a-InGaZnO4, In atom (bonded to 6 O; 2.80 Å from the defect) at interstitial H (charge -1; as a hydroxyl; nearest metals Ga at 2.7 Å, In at 2.8 Å, In at 2.8 Å, Zn at 2.9 Å and In at 2.9 Å)
functional: HSE06 on r²SCAN geometries
remark: such values missed their lab check, which had only other elements; a learned potential made the glass; it may ionize in a larger cell; metals trap two of the electrons, and in HSE06 such forms are almost never as stable as charge +1
quadrupole coupling C_Q of ¹¹⁵In: 158 MHz